Calculated properties

Formula, Case, Functional, Remark, "ΔΔE_TS (covered − clean, each vs. gas phase) [eV]"
reaction WBr5* + Si* → WBr4* + SiBr* on Si-terminated tetragonal WSi2(112) precovered with 14.5 Si per nm², lateral cell area: 1.24 nm², r²SCAN+rVV10//rev-vdW-DF2, "the same calculation in rev-vdW-DF2 missed its lab check on clean surfaces' barriers; the surface itself rearranges; the search may have missed a lower arrangement of the layer; only an estimate, as no saddle converged", 0.65
SiH2Cl2* → SiHCl2* + H* on the Si-terminated CoSi2(111) surface with 0.7 iPr-DAD/nm² preadsorbed, "1.49 nm² cell, iPr-dad: 1,4-diisopropyl-1,4-diazabutadiene", r²SCAN+rVV10//rev-vdW-DF2, the same calculation in rev-vdW-DF2 missed its lab check on clean surfaces' barriers; the saddle is mainly another motion than the bond's breaking; the clean surface's cell may differ in width; the clean surface's value is doubtful, -0.09
SiCl4* → SiCl3* + Cl* on Si-terminated IrSi(011) (b < a < c) with 7.6 Si nm⁻² preadsorbed, lateral cell area: 1.57 nm², rev-vdW-DF2, this method missed its lab check on clean surfaces' barriers; the saddle is mainly another motion than the bond's breaking; it binds differently on the clean surface, -0.39
NbCl5* → NbCl4* + Cl* on Si-terminated NbSi2(10-12) with 7.8 Cl nm⁻² preadsorbed, lateral cell area: 1.53 nm², optB88-vdW//rev-vdW-DF2, "the same calculation in rev-vdW-DF2 missed its lab check on clean surfaces' barriers; the layer has a lower arrangement that the search missed; the saddle has no imaginary mode on a rigid slab; the surface itself rearranges; the layer rearranges into a higher form than its reference, and a lower one may exist; it binds differently on the clean surface", 4.17
AlCl3* → AlCl2* + Cl* on the Al-terminated RuAl(100) surface with 2.5 acac/nm² preadsorbed, "1.61 nm² cell, acac: acetylacetonate", rev-vdW-DF2, this method missed its lab check on clean surfaces' barriers; the saddle has no imaginary mode on a rigid slab; it binds differently on the clean surface; the clean surface's cell may differ in width; the clean surface's value is doubtful, -0.01
reaction Sc(acac)3* → Sc(CH3C(O)CHC(CH2)O)(acac)2* + H* on Al/Sc-terminated Al3Sc(111) precovered with 3.4 C2H5 per nm², "2.03 nm² cell, acac: acetylacetonate", RPBE//rev-vdW-DF2, -, 2.34
RhCl3* → RhCl2* + Cl* on Rh(111) precovered with 9.9 Si/nm², lateral cell area: 1.01 nm², RPBE//rev-vdW-DF2, the clean surface's value is doubtful, -2.44
reaction Ir(MeCp)(cod)* + O* → Ir(cyclo[C(CH2)CHCHCHCH])(cod)* + OH* on Ir(111) precovered with 5.0 O per nm², "1.61 nm² cell, cod: 1,5-cyclooctadiene", rev-vdW-DF2, this method missed its lab check on clean surfaces' barriers; the clean surface's cell may differ in width, 0.42
elementary step Si3H8* → SiH3SiH2* + SiH3* on NiSi(111) (Ni/Si termination) precovered with 1.9 Cp per nm², lateral cell area: 1.54 nm², RPBE//rev-vdW-DF2, the clean surface's cell may differ in width, 0.26
elementary step H2O2* → OOH* + H* on C6H6-covered Mo(110) with 1.7 preadsorbed C6H6 per nm², lateral cell area: 1.75 nm², r²SCAN+rVV10//rev-vdW-DF2, "the same calculation in rev-vdW-DF2 missed its lab check on clean surfaces' barriers; only an estimate, as no saddle converged; a reactant or product has no intact minimum; the clean surface's cell may differ in width; the clean surface's value is doubtful", 0.17
reaction Ti(CH3)2Cp2* → Ti(CH2)(CH3)Cp2* + H* on Si-terminated C54-TiSi2(111) precovered with 8.8 Cl per nm², lateral cell area: 1.82 nm², r²SCAN+rVV10//rev-vdW-DF2, "the same calculation in rev-vdW-DF2 missed its lab check on clean surfaces' barriers; the barrier may be far too high, as the path may not begin at the reactant's lowest pose; the surface itself rearranges; counts from the reactant's rearranged layer; the top may be too high, as its layer is in a higher form than the reactant's; may include a further rebuilding of the surface; only an estimate, as no saddle converged; it binds differently on the clean surface", 2.59
reaction Cu(hfac)(vtms)* → Cu(CF3C(O)CC(CF3)O)(vtms)* + H* on Al-terminated θ-CuAl2(001) precovered with 1.6 hfac per nm², "1.83 nm² cell, hfac: hexafluoroacetylacetonate, vtms: vinyltrimethylsilane, SiC5H12", RPBE//rev-vdW-DF2, "the surface itself rearranges; the layer rearranges into a higher form than its reference, and a lower one may exist; it binds differently on the clean surface", 2.26
formation of SiCl2SiCl3* and Cl* from Si2Cl6* on the Co/Si-terminated CoSi(100) slab with CO preadsorbed at a surface density of 3.4 nm⁻², lateral cell area: 1.17 nm², RPBE//rev-vdW-DF2, -, 0.95
elementary step Si3H8* → SiH3SiH2* + SiH3* on the Si-terminated tetragonal MoSi2(112) slab bearing 9.7 CO species per nm², lateral cell area: 1.24 nm², rev-vdW-DF2, "this method missed its lab check on clean surfaces' barriers; the layer has a lower arrangement that the search missed; the surface itself rearranges; counts from the reactant's rearranged layer; may include a further rebuilding of the surface; only an estimate, as no saddle converged; it binds differently on the clean surface", 2.36
dissociation of SiH2I2* into SiH2I* and I* on the Si-terminated Mo3Si(110) surface precovered with 8.9 Si atoms/nm², lateral cell area: 1.35 nm², r²SCAN+rVV10//rev-vdW-DF2, the same calculation in rev-vdW-DF2 missed its lab check on clean surfaces' barriers; DFT didn't follow the whole path; it binds differently on the clean surface, 1.50
"SiH3N(CH3)2(ads) → SiH2N(CH3)2(ads) + H(ads) on Si-terminated PtSi(011), axes b < a < c, at an Cl precoverage of 6.3 nm⁻²", lateral cell area: 1.58 nm², r²SCAN+rVV10//rev-vdW-DF2, the same calculation in rev-vdW-DF2 missed its lab check on clean surfaces' barriers; it binds differently on the clean surface, 1.81
dissociation of adsorbed HI into H and I on the mixed Al/Co-terminated (110) surface of CoAl at a precoverage of 3.3 I per nm², lateral cell area: 0.91 nm², rev-vdW-DF2, this method missed its lab check on clean surfaces' barriers; the saddle is mainly another motion than the bond's breaking; the clean surface's value is doubtful, -0.15
the reaction SiH3CH3* → CH3* + SiH3* on Si-terminated NiSi2(111) precovered with 5.2 CH2CHCH2 per nm², 1.15 nm² cell, r²SCAN+rVV10//rev-vdW-DF2, "the same calculation in rev-vdW-DF2 missed its lab check on clean surfaces' barriers; the layer has a lower arrangement that the search missed; the barrier may be too high, as the path starts above the reactants' lowest state; the layer rearranges into a higher form than its reference, and a lower one may exist; the search may have missed a lower arrangement of the layer; it binds differently on the clean surface", 1.63
reaction Ru(Me-amd)2(CO)2* → Ru(CH3NC(CH3)NCH2)(Me-amd)(CO)2* + H* on Ru(0001) precovered with 3.8 NH per nm², "1.59 nm² cell, Me-amd: N,N'-dimethylacetamidinate", rev-vdW-DF2, this method missed its lab check on clean surfaces' barriers; the clean surface was searched harder than the layer, 1.08
the reaction H2* → 2 H* on Al/Ir-terminated IrAl(110) precovered with 8.8 Cl per nm², 1.02 nm² cell, r²SCAN+rVV10//rev-vdW-DF2, "the same calculation in rev-vdW-DF2 missed its lab check on clean surfaces' barriers; the barrier may be too low, as DFT didn't follow the whole path; the clean surface's value is doubtful; it binds differently on the clean surface", 1.40
Langmuir–Hinshelwood step H2* + F* → HF* + H* on F-precovered (9.9 F per nm²) Al/Rh-terminated RhAl(110), lateral cell area: 1.01 nm², rev-vdW-DF2, "this method missed its lab check on clean surfaces' barriers; the layer has a lower arrangement that the search missed; the barrier may be too high, as the path starts above the reactants' lowest state; the surface itself rearranges; the search may have missed a lower arrangement of the layer; may include a further rebuilding of the surface; only an estimate, as no saddle converged; the clean surface's value is doubtful; it binds differently on the clean surface", 0.30
the reaction TiCpCl3* → TiCl3* + (Cp)* on Al-terminated Al3Ti(110) precovered with 5.0 C2H5 per nm², 1.4 nm² cell, RPBE//rev-vdW-DF2, "the program warned about an electronic state; the layer rearranges into a higher form than its reference, and a lower one may exist; a lower path, on which other bonds change too, may exist; it binds differently on the clean surface; the clean surface's value is doubtful", 4.08
the reaction RuCl2* → RuCl* + Cl* on Ru/Si-terminated CsCl-type RuSi(110) precovered with 14.4 Si per nm², 0.97 nm² cell, r²SCAN+rVV10//rev-vdW-DF2, "the same calculation in rev-vdW-DF2 missed its lab check on clean surfaces' barriers; the saddle has no imaginary mode on a rigid slab; a lower path, on which other bonds change too, may exist", -1.06
reaction Ni(iPr-amd)2* → Ni(CH3CH(CH2)NC(CH3)NCH(CH3)CH3)(iPr-amd)* + H* on Al/Ni-terminated NiAl(110) precovered with 8.5 H per nm², "1.64 nm² cell, iPr-amd: N,N'-diisopropylacetamidinate", optB88-vdW//rev-vdW-DF2, "the same calculation in rev-vdW-DF2 missed its lab check on clean surfaces' barriers; the barrier may be too low, as DFT didn't follow the whole path; the clean surface was searched harder than the layer", 0.57